## BaSrNi2Zn2Si2Ge2 [P2], 2 + 2 superlattice
PET-OMat-S (machine-learned potential) results
modulus of rigidity (Hill average): 38.10 GPa
polycrystalline Young's modulus (Hill): 96.59 GPa
Poisson's ratio from the Hill-averaged bulk and shear moduli: 0.268
longitudinal sound velocity v_l (polycrystalline): 4.532 km s⁻¹
polycrystalline transverse sound velocity: 2.552 km s⁻¹
elastic Debye temperature θ_D: 316.0 K

## ScHf2P [Cmcm]
SevenNet-l3i5 (machine-learned potential) results
modulus of rigidity (Hill average): 36.58 GPa
polycrystalline Young's modulus (Hill): 99.00 GPa
max. Γ phonon freq. (computed cell): 307.9 cm-1
Poisson's ratio from the Hill-averaged bulk and shear moduli: 0.353
longitudinal sound velocity v_l (polycrystalline): 4.199 km s⁻¹
polycrystalline transverse sound velocity: 2.000 km s⁻¹

## Ti2Cu5Ni5 [Pmmm], (1,1) superlattice
MACE-MPA-0 (machine-learned potential) results
modulus of rigidity (Hill average): 65.72 GPa
polycrystalline Young's modulus (Hill): 173.0 GPa
Poisson's ratio from the Hill-averaged bulk and shear moduli: 0.316
longitudinal sound velocity v_l (polycrystalline): 5.498 km s⁻¹
polycrystalline transverse sound velocity: 2.849 km s⁻¹
elastic Debye temperature θ_D: 413.8 K

## Ti2ON [P-62m], (1,1) superlattice
SevenNet-l3i5 (machine-learned potential) results
modulus of rigidity (Hill average): 88.14 GPa
polycrystalline Young's modulus (Hill): 225.9 GPa
single-crystal elastic constant C11: 326.4 GPa
single-crystal elastic constant C12: 201.2 GPa
single-crystal elastic constant C13: 49.11 GPa
single-crystal elastic constant C33: 323.4 GPa

## YLuLa6O2 [P4/mmm], (1,1) superlattice
SevenNet-l3i5 (machine-learned potential) results
modulus of rigidity (Hill average): 16.15 GPa
polycrystalline Young's modulus (Hill): 44.06 GPa
Poisson's ratio from the Hill-averaged bulk and shear moduli: 0.364
longitudinal sound velocity v_l (polycrystalline): 3.345 km s⁻¹
polycrystalline transverse sound velocity: 1.547 km s⁻¹
elastic Debye temperature θ_D: 171.3 K

## KAu2As [I-42d]
PET-OMat-S (machine-learned potential) results
modulus of rigidity (Hill average): 3.85 GPa
polycrystalline Young's modulus (Hill): 10.95 GPa
single-crystal elastic constant C11: 25.07 GPa
single-crystal elastic constant C12: 14.51 GPa
single-crystal elastic constant C13: 25.91 GPa
single-crystal elastic constant C33: 73.57 GPa

## Ti2Ni3 [I4/mmm]
EAM (force field) results
remark: doubtful: it relaxed to a cell whose proportions differ from the given one's by over 8%
modulus of rigidity (Hill average): 40.34 GPa
polycrystalline Young's modulus (Hill): 109.5 GPa
single-crystal elastic constant C11: 141.3 GPa
single-crystal elastic constant C12: 126.8 GPa
single-crystal elastic constant C13: 118.6 GPa
single-crystal elastic constant C33: 145.1 GPa

## Pt2Al [I4/mmm]
EAM (force field) results
remark: doubtful: it relaxed to a cell whose proportions differ from the given one's by over 8%
modulus of rigidity (Hill average): 52.93 GPa
polycrystalline Young's modulus (Hill): 145.7 GPa
single-crystal elastic constant C11: 308.6 GPa
single-crystal elastic constant C12: 160.5 GPa
single-crystal elastic constant C13: 166.7 GPa
single-crystal elastic constant C33: 208.1 GPa

## SrMgNiPdSi2 [P2/c], (2,2) superlattice
SevenNet-0 (machine-learned potential) results
modulus of rigidity (Hill average): 25.98 GPa
polycrystalline Young's modulus (Hill): 70.11 GPa
Poisson's ratio from the Hill-averaged bulk and shear moduli: 0.349
longitudinal sound velocity v_l (polycrystalline): 4.764 km s⁻¹
polycrystalline transverse sound velocity: 2.292 km s⁻¹
elastic Debye temperature θ_D: 289.3 K

## FeCo4Pd3 [I4/mmm]
EAM (force field) results
modulus of rigidity (Hill average): 57.34 GPa
polycrystalline Young's modulus (Hill): 155.4 GPa
single-crystal elastic constant C11: 227.8 GPa
single-crystal elastic constant C12: 155.8 GPa
single-crystal elastic constant C13: 161.1 GPa
single-crystal elastic constant C33: 203.3 GPa

## YBiO3 [P-3m1], 2 + 2 superlattice
SevenNet-0 (machine-learned potential) results
modulus of rigidity (Hill average): 32.03 GPa
polycrystalline Young's modulus (Hill): 88.65 GPa
single-crystal elastic constant C11: 199.5 GPa
single-crystal elastic constant C12: 129.3 GPa
single-crystal elastic constant C13: 93.21 GPa
single-crystal elastic constant C33: 145.3 GPa

## BaSrMg2O8 [C2], (1,1) superlattice
MACE-MPA-0 (machine-learned potential) results
modulus of rigidity (Hill average): 31.38 GPa
polycrystalline Young's modulus (Hill): 83.80 GPa
Poisson's ratio from the Hill-averaged bulk and shear moduli: 0.335
longitudinal sound velocity v_l (polycrystalline): 5.530 km s⁻¹
polycrystalline transverse sound velocity: 2.754 km s⁻¹
elastic Debye temperature θ_D: 387.1 K

## FeReAu2Ga4 [P2/m], (2,2) superlattice
PET-OMat-S (machine-learned potential) results
modulus of rigidity (Hill average): 32.79 GPa
polycrystalline Young's modulus (Hill): 90.43 GPa
Poisson's ratio from the Hill-averaged bulk and shear moduli: 0.379
longitudinal sound velocity v_l (polycrystalline): 3.761 km s⁻¹
polycrystalline transverse sound velocity: 1.660 km s⁻¹
elastic Debye temperature θ_D: 221.6 K

## Ta5Nb5Mn2 [Pmmm], 1 + 1 superlattice
SevenNet-l3i5 (machine-learned potential) results
modulus of rigidity (Hill average): 28.95 GPa
polycrystalline Young's modulus (Hill): 82.68 GPa
Poisson's ratio from the Hill-averaged bulk and shear moduli: 0.428
longitudinal sound velocity v_l (polycrystalline): 4.393 km s⁻¹
polycrystalline transverse sound velocity: 1.560 km s⁻¹
elastic Debye temperature θ_D: 204.4 K

## MoWCoNi [P4/mmm], (2,2) superlattice
PBEsol results
modulus of rigidity (Hill average): 123.4 GPa
polycrystalline Young's modulus (Hill): 322.4 GPa
Poisson's ratio from the Hill-averaged bulk and shear moduli: 0.306

## TaMoC2 [P-6m2], (1,1) superlattice
MACE-MPA-0 (machine-learned potential) results
modulus of rigidity (Hill average): 112.9 GPa
polycrystalline Young's modulus (Hill): 306.9 GPa
single-crystal elastic constant C11: 539.5 GPa
single-crystal elastic constant C12: 235.5 GPa
single-crystal elastic constant C13: 260.6 GPa
single-crystal elastic constant C33: 686.9 GPa

## ordered In0.5Ga0.5As [P3m1], (2,2) superlattice
GFN1-xTB (tight binding) results
modulus of rigidity (Hill average): 17.04 GPa
polycrystalline Young's modulus (Hill): 46.56 GPa
Poisson's ratio from the Hill-averaged bulk and shear moduli: 0.366
hardness (Vickers, empirical estimate): 2.573 GPa
longitudinal sound velocity v_l (polycrystalline): 3.827 km s⁻¹
polycrystalline transverse sound velocity: 1.760 km s⁻¹

## MgIr2Sn2 [Pmmn]
MACE-MPA-0 (machine-learned potential) results
modulus of rigidity (Hill average): 44.90 GPa
polycrystalline Young's modulus (Hill): 120.4 GPa
Poisson's ratio from the Hill-averaged bulk and shear moduli: 0.341
longitudinal sound velocity v_l (polycrystalline): 4.066 km s⁻¹
polycrystalline transverse sound velocity: 1.997 km s⁻¹
elastic Debye temperature θ_D: 249.9 K

## LuScNAs [P21/m], (2,2) superlattice
PET-OMat-S (machine-learned potential) results
modulus of rigidity (Hill average): 62.87 GPa
polycrystalline Young's modulus (Hill): 160.1 GPa
Poisson's ratio from the Hill-averaged bulk and shear moduli: 0.273
longitudinal sound velocity v_l (polycrystalline): 5.121 km s⁻¹
polycrystalline transverse sound velocity: 2.862 km s⁻¹
elastic Debye temperature θ_D: 371.1 K

## Sc3PS2 [Immm]
PET-OMat-S (machine-learned potential) results
modulus of rigidity (Hill average): 57.59 GPa
polycrystalline Young's modulus (Hill): 143.8 GPa
max. Γ phonon freq. (computed cell): 348.6 cm-1
Poisson's ratio from the Hill-averaged bulk and shear moduli: 0.248
longitudinal sound velocity v_l (polycrystalline): 7.006 km s⁻¹
polycrystalline transverse sound velocity: 4.055 km s⁻¹

## TaNbCo [P4/nbm], (2,2) superlattice
PET-OMat-S (machine-learned potential) results
modulus of rigidity (Hill average): 62.20 GPa
polycrystalline Young's modulus (Hill): 169.4 GPa
Poisson's ratio from the Hill-averaged bulk and shear moduli: 0.362
longitudinal sound velocity v_l (polycrystalline): 4.937 km s⁻¹
polycrystalline transverse sound velocity: 2.297 km s⁻¹
elastic Debye temperature θ_D: 308.0 K

## Rh3Ni [Pm-3m]
MACE-MPA-0 (machine-learned potential) results
modulus of rigidity (Hill average): 119.6 GPa
polycrystalline Young's modulus (Hill): 310.1 GPa
single-crystal elastic constant C11: 364.9 GPa
single-crystal elastic constant C12: 198.4 GPa
single-crystal elastic constant C44: 152.5 GPa
max. Γ phonon freq. (computed cell): 197.8 cm-1

## FePtCo2Mn4Pd4 [P1], 2 + 2 superlattice
MACE-MPA-0 (machine-learned potential) results
remark: not the ground state
modulus of rigidity (Hill average): 51.98 GPa
polycrystalline Young's modulus (Hill): 137.5 GPa
max. Γ phonon freq. (computed cell): 236.0 cm-1
Poisson's ratio from the Hill-averaged bulk and shear moduli: 0.322
longitudinal sound velocity v_l (polycrystalline): 4.484 km s⁻¹
polycrystalline transverse sound velocity: 2.296 km s⁻¹

## PtPdNiGa [Pmmm]
PET-OMat-S (machine-learned potential) results
modulus of rigidity (Hill average): 62.35 GPa
polycrystalline Young's modulus (Hill): 167.7 GPa
Poisson's ratio from the Hill-averaged bulk and shear moduli: 0.345
longitudinal sound velocity v_l (polycrystalline): 4.536 km s⁻¹
polycrystalline transverse sound velocity: 2.209 km s⁻¹
elastic Debye temperature θ_D: 306.8 K

## Pd2Pt2CoNi [P4mm], (1,1) superlattice
EAM (force field) results
modulus of rigidity (Hill average): 62.84 GPa
polycrystalline Young's modulus (Hill): 172.3 GPa
max. Γ phonon freq. (computed cell): 246.5 cm-1
Poisson's ratio from the Hill-averaged bulk and shear moduli: 0.371
longitudinal sound velocity v_l (polycrystalline): 4.561 km s⁻¹
polycrystalline transverse sound velocity: 2.065 km s⁻¹

## Nb2CoIrSi2 [P-4m2], (1,1) superlattice
PET-OMat-S (machine-learned potential) results
modulus of rigidity (Hill average): 92.10 GPa
polycrystalline Young's modulus (Hill): 237.1 GPa
Poisson's ratio from the Hill-averaged bulk and shear moduli: 0.287
longitudinal sound velocity v_l (polycrystalline): 6.075 km s⁻¹
polycrystalline transverse sound velocity: 3.320 km s⁻¹
elastic Debye temperature θ_D: 434.4 K

## Zr2NbVC2N2 [Pmm2], (1,1) superlattice
SevenNet-0 (machine-learned potential) results
modulus of rigidity (Hill average): 104.3 GPa
polycrystalline Young's modulus (Hill): 276.0 GPa
max. Γ phonon freq. (computed cell): 680.7 cm-1
Poisson's ratio from the Hill-averaged bulk and shear moduli: 0.324
longitudinal sound velocity v_l (polycrystalline): 7.630 km s⁻¹
polycrystalline transverse sound velocity: 3.895 km s⁻¹

## CuHg2GaSe4 [I-42m]
SevenNet-0 (machine-learned potential) results
modulus of rigidity (Hill average): 14.57 GPa
polycrystalline Young's modulus (Hill): 39.78 GPa
single-crystal elastic constant C11: 59.49 GPa
single-crystal elastic constant C12: 42.60 GPa
single-crystal elastic constant C13: 43.61 GPa
single-crystal elastic constant C33: 65.06 GPa

## AgAu [Pmma], 1 + 1 superlattice
SevenNet-l3i5 (machine-learned potential) results
modulus of rigidity (Hill average): 21.36 GPa
polycrystalline Young's modulus (Hill): 60.24 GPa
Poisson's ratio from the Hill-averaged bulk and shear moduli: 0.410
longitudinal sound velocity v_l (polycrystalline): 3.169 km s⁻¹
polycrystalline transverse sound velocity: 1.236 km s⁻¹
elastic Debye temperature θ_D: 158.9 K

## Ba3Ca3S5 [Cm], 1 + 1 superlattice
PET-OMAD-S (machine-learned potential) results
modulus of rigidity (Hill average): 26.57 GPa
polycrystalline Young's modulus (Hill): 66.20 GPa
max. Γ phonon freq. (computed cell): 243.6 cm-1
Poisson's ratio from the Hill-averaged bulk and shear moduli: 0.246
longitudinal sound velocity v_l (polycrystalline): 4.667 km s⁻¹
polycrystalline transverse sound velocity: 2.709 km s⁻¹

## Zn2Hg4TeSSe4 [Cm], (1,1) superlattice
MACE-MPA-0 (machine-learned potential) results
modulus of rigidity (Hill average): 15.04 GPa
polycrystalline Young's modulus (Hill): 40.44 GPa
max. Γ phonon freq. (computed cell): 251.4 cm-1
Poisson's ratio from the Hill-averaged bulk and shear moduli: 0.344
longitudinal sound velocity v_l (polycrystalline): 3.050 km s⁻¹
polycrystalline transverse sound velocity: 1.485 km s⁻¹

## InGaP2 [P3m1], 1 + 1 superlattice
LDA results
modulus of rigidity (Hill average): 40.97 GPa
polycrystalline Young's modulus (Hill): 104.9 GPa
Poisson's ratio from the Hill-averaged bulk and shear moduli: 0.281
hardness (Vickers, empirical estimate): 6.186 GPa
longitudinal sound velocity v_l (polycrystalline): 5.408 km s⁻¹
polycrystalline transverse sound velocity: 2.986 km s⁻¹